We ran r2SCAN on HSE06 geometries on the Si_N defect in GaN (charge 0, spin 1/2, about C1 symmetry, nucleus: Ga with 4 N at 1.93 to 1.95 Å, 4.94 Å from the atom with the most spin) (remark: the isotropic part lacks core polarization; in a test radical the isotropic part was over 25% off the all-electron value) and found that its A_iso(⁶⁹Ga) is 25.8 MHz and its b(⁶⁹Ga) (axial hf term, A∥ = a + 2b) is 3.13 MHz.